Calculated properties

With PBEsol, we obtain for the band of the Ge-P stretch of PH2 bonded to Ge (one mode per cell) at the reacting site after the step PH3(g) → PH2* + H* (at the two atoms of one dimer (bare Ge and bare Ge)) on clean Si(001)-(2×1) surface (2.4 nm² surface cell) (remark: the product may have lower forms) a harmonic vibrational wavenumber ν̃ of 338 1/cm.
Calculations on the band of the O-H stretch of OH bonded to Si (the lower in wavenumber of 2 such; one mode per cell) at the reacting site after the step Hf-O-H* + HfCl4 → Hf-O-HfCl3* + HCl (earlier: HfCl4 binds at O-H and loses Cl as HCl, then H2O replaces the grafted group's Cl with OH, releasing HCl (three times)) on α-cristobalite SiO2(101) with a single-silanol density of 4.9 nm⁻² (1.6 nm² surface cell) with PBEsol (remark: such values missed their lab check in r2SCAN+rVV10; the product may have lower forms) yield a harmonic vibrational wavenumber ν̃ of 3593 1/cm.